Hf3Pd2In3 [P-62m, No. 189] by HSE06 -> formation energy -0.56 eV/atom
ScNbZr6 [P-6m2] by PET-OMat-S (machine-learned potential) -> formation energy 0.06 eV/atom